Calculations on the (010) 180° domain wall in orthorhombic Pca21 HfO₂ (with the tetragonal pattern reversed and the polar layers shifted by half a cell, at +2% biaxial strain across the polar axis) with r2SCAN+rVV10 yield a mean bond length of Hf (inside a domain) of 2.163 Å, a mean bond length of Hf (at the wall) of 2.165 Å and a mean bond length of Hf (at the moving wall's transition state) of 2.151 Å.